crystal & symmetry & system & method & remark & result \\
\hline
a-Al$_{2}$O$_{3}$ & - & one H2O molecule, min.-energy site, 1 cell, d(center–nearest atom) = 2 Å in pristine glass, min. contact d(H···O) = 1.42 Å & r2SCAN on r2SCAN+rVV10 geometries & not checked against measurements; a learned potential made the glass; for the intact gas, which may also react with the glass & ΔE$_{sol}$ (free gas → dissolved state, negative if exothermic) -0.69 eV \\
MgO & No. 225 & arsenic replacing oxygen (As$_{\mathrm{O}}$) & DD-RSH-CAM & - & d$_{NN}$(As–O) at q = +5 1.72 angstrom; off-center displacement of As (charge state +5) 1.46 angstrom; d$_{NN}$(As–O) at q = +3 1.81 angstrom; off-center displacement of As (charge state +3) 1.47 angstrom; d$_{NN}$(As–Mg) at q = +1 2.38 angstrom; off-center displacement of As (charge state +1) 0.00 angstrom \\
2-atom Ru cluster on β-Si3N4(0001) with 6.0 Si-H and 6.0 NH per nm² & - & best structure found, including reacted configurations & rev-vdW-DF2 & the same calculation in r2SCAN+rVV10 missed its lab check; it reacts with the surface, and a lower structure may well be missing & binding energy per atom relative to isolated adatoms (positive = bound) 1.34 eV; formation energy per metal atom (reference: bulk metal) 3.07 eV; cluster binding energy per atom with respect to atoms in vacuum (> 0 if bound) 4.09 eV \\
amorphous In-Ga-Zn oxide (In:Ga:Zn = 1:1:4) & - & O atom (neighbours Zn at 2.00 Å (which has 4 O), Zn at 2.00 Å (4 O), Zn at 2.06 Å (4 O), In at 2.25 Å (5 O); 2.62 Å from the defect) at interstitial H (charge 0; as H on metal; nearest metals Zn at 1.8 Å, Zn at 1.9 Å, Zn at 2.9 Å, Zn at 2.9 Å and Ga at 3.2 Å) & HSE06 on r2SCAN geometries & a learned potential made the glass; this form is never the stable one in HSE06 & spin-up minus spin-down s-electron count in the atomic PAW sphere 0.003 electrons; n$_{p}$↑ − n$_{p}$↓ within the atomic PAW sphere 0.044 electrons \\
reaction Rh(acac)(CO)2* → Rh(CO)2* + acac* on Rh(111) precovered with 23.5 B per nm² & - & 1.57 nm² cell, acac: acetylacetonate & optB88-vdW//rev-vdW-DF2 & the same calculation in rev-vdW-DF2 missed its lab check on clean surfaces' barriers; the layer has a lower arrangement that the search missed; the saddle has no imaginary mode on a rigid slab; the surface itself rearranges; the search may have missed a lower arrangement of the layer; it binds differently on the clean surface & change in transition-state energy from the clean surface, with both energies relative to the gas 0.56 eV \\
zinc-blende AlN doped with 12.5% Be on the cation sublattice and compensated by 4.17% vacancies on the N sublattice & - & zero stress, one Al$_{42}$Be$_{6}$N$_{46}$ special quasirandom structure (SQS) & r2SCAN+rVV10 & - & mean Bader net atomic charge on aluminum 2.48 e; mean Bader net atomic charge on beryllium 1.72 e; mean Bader net atomic charge on nitrogen -2.49 e \\
unsupported (100) nanosheet comprising 6 cationic layers of m-HfO$_{2}$ (P21/c) & - & O → 2 F substitution, 1 per 27 Å² on each side & HSE06 on r2SCAN+rVV10 geometries & this method missed its lab check; the k-mesh can miss a band edge & IE from the bulk valence band edge (two-face mean) 9.93 eV \\
amorphous oxide of In and Ga in the atomic ratio 3:1 & - & H atom (neighbours Ga at 1.68 Å (which has 4 O), In at 1.88 Å (4 O); nearest O at 2.43 and 2.44 Å) at an O vacancy holding one H (charge 0; as H on metal; the missing O was bonded to 2 In and 1 Ga; nearest metals In at 2.0 Å, In at 2.1 Å, In at 3.4 Å, In at 3.5 Å and In at 3.7 Å) & r2SCAN & not checked against measurements; a learned potential made the glass; this form is never the stable one in HSE06 & isotropic hyperfine constant A$_{iso}$ of ¹H 12.1 MHz; smallest-magnitude principal value of the ¹H hyperfine tensor 10.8 MHz; middle eigenvalue of the ¹H hyperfine matrix (ordered by magnitude) 11.0 MHz; principal hyperfine parameter A$_{ii}$ of ¹H (largest in magnitude) 14.6 MHz \\
In- and Ta-codoped o-HfO$_{2}$ (Pca2₁), In at 6.25% and Ta at 6.25% of the cation sublattice & - & zero stress, one Hf$_{28}$In$_{2}$Ta$_{2}$O$_{64}$ special quasirandom structure (SQS) & r2SCAN+rVV10 & - & mean static dielectric constant at fixed strain 21.3; long-axis (a) static dielectric constant, strain-clamped 19.0; κ along b (static, fixed strain) 23.2; static dielectric tensor component ε$_{33}$ at fixed strain, with 3 along the polar axis c 21.7 \\
V_O defect in the interface region of Al$_{2}$O$_{3}$ on Al$_{0.25}$Ga$_{0.75}$N(0001) & - & N-face (000-1) Al$_{0.25}$Ga$_{0.75}$N/a-Al$_{2}$O$_{3}$ interface 2, site 4.7 Å into the Al$_{2}$O$_{3}$, bonded to 3 Al & HSE06 & one site in one model; this method missed its lab check; includes rebonding & vertical transition level relative to the valence band maximum of Al$_{0.25}$Ga$_{0.75}$N, q = +1 → 0 4.22 eV; energy gained by relaxing the defect in charge state 0 from the geometry of charge state +1 1.18 eV; vertical transition level relative to the valence band maximum of Al$_{0.25}$Ga$_{0.75}$N, q = 0 → +1 0.73 eV; energy gained by relaxing the defect in charge state +1 from the geometry of charge state 0 2.32 eV; mass-weighted atomic displacement on charge capture or emission, ΔQ (+1/0) 5.6 amu^½ Å \\
aqueous complexation reaction [Fe(H$_{2}$O)$_{6}$]2+ + NH$_{3}$ = [Fe(NH$_{3}$)(H$_{2}$O)$_{5}$]2+ + H$_{2}$O & - & - & PBE0-D3(BJ)/SMD//B3LYP-D4 with 12 explicit outer waters & the same calculation in ωB97M-V/SMD missed its lab check; the method's mean absolute error on like measurements is 2.2 log units & log₁₀ K$_{bind}$ (25 °C) 4.3 \\
the gas-phase reaction Ru(C6H6) + Si(OH)(NH2)3 → RuH(OSi(NH2)3)(C6H6) & - & second reactant: a molecular model of a silanol on nitride; surface modeled: silicon nitride & transition-state theory with Eckart tunneling on ωB97M-V//ωB97X-D3(BJ) (ωB97X-V for some structures) & not checked against measurements; another of the model's groups binds in the highest saddle, which may lie too low; needs a change of spin, so may be far slower; overstated, as the saddle lies below the reactants & base-10 logarithm of the high-pressure-limit probability of reaction per collision on the singlet potential energy surface at 100 °C 0.0; base-10 logarithm of the high-pressure-limit probability of reaction per collision on the singlet potential energy surface at 200 °C -0.2; base-10 logarithm of the high-pressure-limit probability of reaction per collision on the singlet potential energy surface at 300 °C -1.1; base-10 logarithm of the high-pressure-limit probability of reaction per collision on the singlet potential energy surface at 400 °C -2.0 \\
Pt & No. 225 & interstitial N at the intrinsic stacking fault on (111) & r2SCAN & not checked against measurements & segregation energy for the most stable site in the planar fault, with negative values meaning binding -0.214 eV \\
gas-phase reaction Si(CH3)3(N(CH3)2) + Si(OCH3)(OSiH3)3 → Si(CH3)3(OSi(OSiH3)3) + N(CH3)3 & - & second reactant: a molecular model of a methoxy group; surface modeled: silica & ωB97M-V//ωB97X-D3(BJ) & not checked against measurements & ΔH$_{rxn}$ at 298 K -114.8 kJ/mol; Gibbs free energy of reaction at 100 °C and 1 bar -97.4 kJ/mol; Gibbs free energy of reaction at 200 °C and 1 bar -93.1 kJ/mol; Gibbs free energy of reaction at 300 °C and 1 bar -88.8 kJ/mol; Gibbs free energy of reaction at 400 °C and 1 bar -84.6 kJ/mol \\
process TeF$_{5}$(g) + e⁻ → TeF$_{4}$(g) + F⁺(g) + 2e⁻ & - & - & r2SCAN-D4//ωB97X-D3(BJ) & not checked against measurements & thermochemical threshold at 0 K 19.49 eV \\
NiSi$_{2}$ & - & A step (close-packed, with a square microfacet) on the (111) surface, fluorite structure, unreconstructed, terrace ending in a whole Si-Ni-Si layer, one layer high, from the vicinal (335) surface with terraces 12.1 Å wide, third lowest-energy edge termination in PBEsol at midway chemical potentials, whose least coordinated atom is Ni with 4 neighbours, with 1 fewer Si atom per period than the crystal and its terraces would have, mean over the Si atoms with 6 neighbours within 2.80 Å & PBEsol & - & displacement Δz from the ideal bulk site along the outward normal of the vicinal surface -0.11 angstrom; mean bond-length relaxation (d − d$_{bulk}$)/d$_{bulk}$ -2.0 % \\
α-cristobalite SiO2(101) with 4.9 F per nm², after replacing 3.7 O per nm² by 2 F each & - & 1.63 nm² cell & r2SCAN+rVV10 & - & initial mean Bader charge of surface Si later bonded to 1 added F 3.37 e; Q$_{Bader}$ (mean, after modification) of surface Si bonded to 1 added F 3.38 e; starting mean length of the surviving Si–O back bonds at surface Si to which 1 added F will be bonded 1.613 angstrom; mean Si–O back-bond length after modification, intact back bonds of surface Si bonded to 1 added F 1.605 angstrom \\
amorphous oxide of In and Zn in the atomic ratio 2:1 & - & Zn atom (bonded to 4 O; 3.67 Å from the defect) at interstitial H (charge -1; as H on metal; nearest metals In at 1.9 Å, In at 1.9 Å, In at 3.0 Å, In at 3.1 Å and In at 3.4 Å) & HSE06 on r2SCAN geometries & such values missed their lab check; a learned potential made the glass; the structure isn't a minimum in HSE06; usually not the lowest form at this charge & ⁶⁷Zn NMR quadrupolar coupling parameter C_Q 22.9 MHz \\
amorphous oxide of In and Ga in the atomic ratio 1:2 & - & In atom (with a share of the trapped electrons; neighbours O at 2.13, 2.24 and 2.28 Å; nearest metal In at 2.94 Å; 1.91 Å from the defect) at an O vacancy (charge 0; the missing O was bonded to 4 In; nearest metals In at 1.9 Å, In at 2.1 Å, In at 2.2 Å, Ga at 3.3 Å and In at 3.6 Å) & r2SCAN & not checked against measurements; a learned potential made the glass; with the core hole its sign may differ & In 1s binding energy shift in the initial-state approximation, relative to the In mean in the pristine film 0.62 eV; initial-state contribution to the In 1s binding energy shift, referenced to the same atom with no defect present 0.27 eV \\
dissociative attachment process e + PtF$_{3}$ → F⁻ + PtF$_{2}$ in the gas phase & - & - & CCSD(T)//ωB97X-D3(BJ) & not checked against measurements & thermochemical threshold at 0 K -1.17 eV \\
reaction Al(CH$_{3}$)$_{2}$ClF* + RhF$_{5}$* → Rh(CH$_{3}$)F$_{5}$* + Al(CH$_{3}$)ClF* on the Al/Rh-terminated RhAl(110) surface & - & - & r2SCAN+rVV10//rev-vdW-DF2 & the same calculation in rev-vdW-DF2 missed its lab check; only an estimate, as no saddle converged; further bonds break past the saddle; the top lies below the separated reactants or products & activation barrier with respect to the separately adsorbed reactants 0.85 eV \\
initially bare Ge(100), with buckled dimers (p(2×2)), after adsorbing 7.8 Br per nm² & - & 1.28 nm² cell & r2SCAN+rVV10 & a rebuilt layer, which a real surface needn't reach; this method missed its lab check on level shifts & vacuum level offset between the modified and unmodified surfaces (modified minus unmodified), referenced to the bulk-like region of the slab 1.10 eV \\
interstitial H in non-crystalline In-Ga oxide of metal ratio In:Ga = 1:1 & - & hydroxyl on Ga and In (O–metal distances 1.98 and 2.03 Å in that order), charge +1, closest O to H outside the hydroxyl at 1.66 Å & r2SCAN & a learned potential made the glass; this method's wavenumbers just missed their lab check & harmonic vibrational frequency of the O-H stretch 3175 cm^-1; O–H bond length 0.990 angstrom; Bader charge of the hydrogen atom 0.62 e \\
model native oxide of Cu: Cu$_{2}$O(100), bridging OH coverage 5.6 per nm² & - & reaction HfCl4 → HfCl3* + Cl* (with one of the surface's OH pulled off it and onto the Hf), cell footprint 1.43 nm² & HSE06-D3(BJ)//r2SCAN+rVV10 & r2SCAN+rVV10 missed its lab check on barriers; a lower path may exist & energy barrier with respect to the adsorbed state 0.64 eV; TS energy relative to separated reactants -1.28 eV \\
a-In–Ga–Zn–O with cation ratio In:Ga:Zn = 1:3:6 & - & Ga atom (bonded to 4 O; 3.12 Å from the defect) at an O vacancy holding one H (charge +1; as H on metal; the missing O was bonded to 2 Ga and 1 Zn; nearest metals Ga at 1.8 Å, Zn at 2.3 Å, Ga at 2.3 Å, Zn at 3.1 Å and Ga at 3.1 Å) & HSE06 on r2SCAN geometries & such values missed their lab check; a learned potential made the glass & ⁷¹Ga C_Q -14.1 MHz \\
gas-phase dissociation GeMe2Br2 → GeMe2Br + Br & - & - & r2SCAN-D4//ωB97X-D3(BJ) & not checked against measurements & 0 K bond dissociation energy 3.60 eV \\
wurtzite GaN & P63mc & interstitial Ti & HSE06 & a lower state may be missing; a further charge may be stable; this method missed its lab check & highest stable defect charge state 4 e; lowest stable defect charge state 0.00 e \\
OH-functionalized 4H-SiC(0001) with one group on each top-layer Si atom & - & reaction O-H* + HfCl4 → O-HfCl3* + HCl, cell footprint 0.98 nm² & r2SCAN+rVV10 & an unconfirmed saddle; on the hexagonally stacked one of this polytype's two terraces & d$_{TS}$(H–Cl) of the bond formed in the reaction 1.67 angstrom; d$_{TS}$(Hf–O) of the bond formed in the reaction 2.15 angstrom; d$_{TS}$(O–H) of the bond cleaved in the reaction 1.11 angstrom; d$_{TS}$(Hf–Cl) of the bond cleaved in the reaction 3.17 angstrom; lower bound on the imaginary frequency along the reaction coordinate at the transition state 54 cm^-1 \\
an isolated pair of neutral He and Ni atoms & - & lowest electronic state found, relative to the separate atoms & scalar-relativistic MP2 & not checked against measurements & E$_{int}$ at R = 0.05 Å 11065.9 eV; E$_{int}$ at R = 0.07 Å 6963.2 eV; E$_{int}$ at R = 0.1 Å 4096.1 eV; E$_{int}$ at R = 0.125 Å 2874.2 eV; E$_{int}$ at R = 0.15 Å 2114.4 eV; E$_{int}$ at R = 0.2 Å 1234.9 eV \\
free-standing Hf$_{0.5}$Zr$_{0.5}$O$_{2}$ slab (parent phase: antipolar orthorhombic Pbca, orientation: (100), cation layers: 12) & - & indices in the a, b, c = 10.0, 5.2, 5.1 Å setting, Hf/Zr alternating plane by plane, adsorbate-free & PBEsol on r2SCAN+rVV10 geometries & not checked against measurements & surface energy σ (mean of both faces) 1.8 J/m^2; energy with respect to the bulk monoclinic (P21/c) phase 292.9 meV per cation; E$_{rel}$ of the parent crystal (reference: bulk monoclinic P21/c) 40.9 meV per cation; abs(E$_{vac}$(top face) − E$_{vac}$(bottom face)) 0.00 eV \\
a-Ta$_{2}$O$_{5}$ & - & reaction Ta-O + H2 → Ta-H + H-O of one molecule with one Ta-O bond, one bond chosen as representative, 1.95 Å long, coordination 6 O at the attacked Ta and 2 Ta at the leaving O, angle at that O 145° & transition-state theory on r2SCAN+rVV10 & not checked against measurements; a learned potential made the glass; other bonds change too; may be several orders of magnitude too high; the search is unsure in glasses with a metal; reducing the cations instead may be far more favourable; the attacked bond doesn't fully break; a higher saddle may lie on the way; the search may have missed a lower form; no tunnelling or back reaction & log10 of the rate constant in s⁻¹ from the pre-reaction complex at 25 °C 1.6; log₁₀ of the pseudo-first-order rate constant per bond in s⁻¹, in equilibrium with gas at 1 bar and 25 °C -20.0 \\
chromium–nickel neutral-atom pair in isolation & - & energies in the center-of-mass system, collision at zero impact parameter, lowest state found & scalar-relativistic r2SCAN & not checked against measurements & r$_{min}$ at 1 eV 1.650 angstrom; r$_{min}$ at 3 eV 1.529 angstrom; r$_{min}$ at 10 eV 1.342 angstrom; r$_{min}$ at 30 eV 1.143 angstrom; r$_{min}$ at 100 eV 0.914 angstrom; r$_{min}$ at 300 eV 0.707 angstrom \\